First-principles data

Sc3AlN4 (space group R-3m)
functional: HSE06 hybrid DFT
calculated E_gap: 1.3 eV

α-magnesium orthosilicate
functional: r2SCAN+rVV10
calculated E_gap: 5.7 eV
experiment: band gap = 8.8 eV (forsterite, 298 K, approximate value)

Ba2GeO6Sn (space group Fm-3m)
functional: HSE06 hybrid DFT
calculated E_gap: 1.8 eV

NiRuSc2 (space group Fm-3m)
functional: r2SCAN meta-GGA
calculated E_gap: 0.0 eV

Na2S4W3 (space group R-3)
functional: HSE06 hybrid DFT
calculated E_gap: 2.3 eV

Cu3F12Li4Sr (space group Im-3)
functional: HSE06 hybrid DFT
calculated E_gap: 5.5 eV

Li2In (space group P-3m1)
functional: r2SCAN meta-GGA
calculated E_gap: 0.0 eV

NaBiCd4O4(BO3)2 (space group Pnma)
functional: HSE06 hybrid DFT
calculated E_gap: 2.1 eV

silica (space group P2/m)
functional: HSE06 hybrid DFT
calculated E_gap: 7.4 eV
experiment: SiO2 (phase not stated): band gap = 9.0 eV (indirect)

C4Cs2N4Pt (space group I4/mcm)
functional: r2SCAN meta-GGA
calculated E_gap: 0.9 eV

Ac4O5S (space group P-3m1)
functional: DD-RSH-CAM with spin-orbit coupling
calculated E_gap: 5.0 eV

scandium aluminate (space group R-3)
functional: HSE06+D3
calculated E_gap: 6.5 eV

Ca7HgO8 (space group Fm-3m)
functional: HSE06 hybrid DFT
calculated E_gap: 3.4 eV

BaN4SrTiZr (space group P4mm)
functional: r2SCAN meta-GGA
calculated E_gap: 1.3 eV

KLiGe4Si2P6 (space group Pm)
functional: HSE06 hybrid DFT
calculated E_gap: 2.0 eV

Ge3Nb3O14 (space group P-1)
functional: HSE06 hybrid DFT
calculated E_gap: 2.2 eV

As2Ba5NaO (space group I4/mcm)
functional: HSE06 hybrid DFT
calculated E_gap: 0.0 eV

CaNb2Se4 (space group Pbcn)
functional: HSE06 hybrid DFT
calculated E_gap: 1.1 eV

F25Li2Mg22N7 (space group P4/mmm)
functional: r2SCAN meta-GGA
calculated E_gap: 3.5 eV

wurtzite magnesium telluride (space group P63mc)
functional: HSE06 hybrid DFT
calculated E_gap: 3.4 eV
experiment: band gap = 3.49 eV (β, wurtzite, direct)

Cu6La7O21Rh (space group P-1)
functional: HSE06 hybrid DFT
calculated E_gap: 0.9 eV

BrMnS2Sb (space group C2/m)
functional: HSE06 hybrid DFT
calculated E_gap: 2.3 eV

Ba2(O2)2·H2O (space group Fmm2)
functional: HSE06 hybrid DFT
calculated E_gap: 4.3 eV

NbO5Ta (space group P-1)
functional: HSE06 hybrid DFT
calculated E_gap: 4.4 eV